Simulation summary

ordered HfSnTe0.5S1.5Se2 [No. 1] by r2SCAN => mixing enthalpy with respect to C2 HfSnS2Se2 and C2 HfSnTe2Se2 4.407 meV per atom